First-principles data

hybrid DFT (HSE06) run on CsNiPaS3 [P21/m] finished: calculated direct band gap = 1.12 eV
r2SCAN+U+rVV10 run on In₂VBr₄ [Pbam, orthorhombic] finished: calculated direct band gap = 0.94 eV
hybrid DFT (HSE06) run on Cs₂Mg₃SiAs₄ [C222, orthorhombic] finished: calculated direct band gap = 1.95 eV, calculated band gap with SOC = 1.79 eV
hybrid DFT (HSE06) run on Ca5As4 [Cmce] finished: calculated direct band gap = 1.26 eV, calculated band gap with SOC = 0.79 eV
hybrid DFT (HSE06) run on BiRuS [P2₁/c, monoclinic] finished: calculated direct band gap = 1.04 eV, calculated band gap with SOC = 0.84 eV, calculated minimum direct band gap with spin-orbit coupling = 0.84 eV
hybrid DFT (HSE06) run on Rb₂Sr₂NpS₆ [C2/m, monoclinic] finished: calculated direct band gap = 1.76 eV
r2SCAN+U run on BaPbNiF₆ [P3, trigonal] finished: calculated direct band gap = 5.11 eV, calculated band gap with SOC = 4.71 eV
r2SCAN+rVV10 run on C₁₄H₉O₁₀S₂Yb [P1̄, triclinic] finished: calculated direct band gap = 0.89 eV, calculated band gap with SOC = 0.87 eV
hybrid DFT (HSE06) run on Cs₂MnPo₂ [Ibam, orthorhombic] finished: calculated direct band gap = 2.55 eV, calculated band gap with SOC = 1.92 eV
hybrid DFT (HSE06) run on Sr₂MnHfO₆ [P4/mmm, tetragonal] finished: calculated direct band gap = 1.42 eV, calculated band gap with SOC = 1.42 eV
hybrid DFT (HSE06) run on FrLiCu₂Cl₄ [I222, orthorhombic] finished: calculated direct band gap = 4.54 eV, calculated band gap with SOC = 3.93 eV, calculated minimum direct band gap with spin-orbit coupling = 4.52 eV
hybrid DFT (HSE06) run on NaCu₂NpCl₈ [P1̄, triclinic] finished: calculated direct band gap = 1.01 eV